Formula; Symmetry; System; Method; Result
PdAg₃Cu₂Sn₂; Pm, No. 6; (100) in-plane biaxial strain of +1%; PBEsol; "distance from palladium to the furthest atom in its first coordination sphere 3.064 angstrom; strain perpendicular to the (100) plane -1.140 %"
ordered PdGe₀.₅Si₀.₅; P2₁, No. 4; (100) in-plane biaxial strain of -1.5%; PBEsol; "distance from palladium to the furthest atom in its first coordination sphere 3.115 angstrom; strain perpendicular to the (100) plane 2.079 %"
HfZrPdPtSi₂; Pmc2₁, No. 26; (010) in-plane biaxial strain of +0.8%; PBEsol; "distance from palladium to the furthest atom in its first coordination sphere 3.089 angstrom; strain perpendicular to the (010) plane -0.553 %"
PtPdGe₂; Pmn2₁, No. 31; at p = 7.5 GPa; PBE; "distance from palladium to the furthest atom in its first coordination sphere 2.968 angstrom; ΔV/V_0 -4.797 %"
PdNiGeSi; P2₁/m, No. 11; (001) in-plane biaxial strain of +1.5%; PBE; "distance from palladium to the furthest atom in its first coordination sphere 2.890 angstrom; strain perpendicular to the (001) plane -1.726 %"
PtPdTe₄; C2/m, No. 12; (001) in-plane biaxial strain of -1.6%; PBEsol; "distance from palladium to the furthest atom in its first coordination sphere 2.700 angstrom; strain perpendicular to the (001) plane 1.660 %"
ordered PdNiSi₀.₅Ge₁.₅; Pm, No. 6; (001) in-plane biaxial strain of +2%; PBEsol; "distance from palladium to the furthest atom in its first coordination sphere 2.940 angstrom; strain perpendicular to the (001) plane -2.267 %"
CoPdSbAs; Pmm2, No. 25; -; r²SCAN; distance from palladium to the furthest atom in its first coordination sphere 2.762 angstrom